PdGa (Pm-3m); LAK; near-Fermi-level density of states (DOS, window half-width ≈ 0.2 eV): 0.335 states/eV per atom; avg. Fermi velocity vF: 9.094 10⁵ m/s
NbHfC (R3m), on the lattice of TiNbC; optB88-vdW; near-Fermi-level density of states (DOS, window half-width ≈ 0.2 eV): 0.661 states/eV per atom; avg. Fermi velocity vF: 3.805 10⁵ m/s
Ag₃V (Pm3̄m), on the lattice of VPd3; HSE; near-Fermi-level density of states (DOS, window half-width ≈ 0.2 eV): 0.294 states/eV per atom; spin polarization around the Fermi energy: -17.16 %; max. atomic spin moment ms: 2.940 Bohr magnetons
NbTiGeC (P6₃mc); HSE; near-Fermi-level density of states (DOS, window half-width ≈ 0.2 eV): 0.417 states/eV per atom